DFT results

Calculations on Au substituting for Pt in Nb2Mn3Pt (R-3m) (1 in 4) with DFT (PBEsol) yield a D(E) averaged from about 0.4 eV below to about 0.4 eV above E$_F$ of 1.128 states/eV per atom.